Calculated properties

[WC] Fe2CdSi (P4/mmm): theoretical bandgap = 0.0 eV